We ran hybrid DFT (HSE06) on a (100)-oriented TiRh2Sn surface (I4/mmm, tetragonal) (4.1 Å film) (remark: doubtful: it includes the strain energy of another functional's geometry) and found that its γ_surf is 2.0 J m⁻². We ran DFT (r2SCAN) on the (11-20) surface of La2NiZnO6 (R-3) (11.0 Å film) and found that its γ_surf is 1.3 J m⁻². When a neutral chromium vacancy (VCr) in CrS2 (R3m, rhombohedral) (48-atom cell, S-rich) is calculated with rVV10, the defect formation energy is 3.2 eV. When a sheet of AgP2BiSe6 (R-3) (1 layer) is calculated with r2SCAN+rVV10, the electron effective mass m* is 0.52 m_e.